compound  space group  method  result
Y3PdGe3  Imm2  r²SCAN  mean atomic volume 22.2 Å³/atom
CaAs2O6  No. 162  r²SCAN  crystal density 4.59 g cm⁻³; energy above the convex hull of competing phases -73 meV per atom; E_coh 4.70 eV/atom
LaMg3Ir  No. 11  r2SCAN+rVV10  crystal density 5.81 g cm⁻³; energy above the convex hull of competing phases 44 meV per atom; E_coh 3.80 eV/atom; D(EF) 0.48 per eV per atom
Ti5Sb3  Pnma  GGA-PBEsol  modulus of rigidity 50 GPa; Young's modulus 132 GPa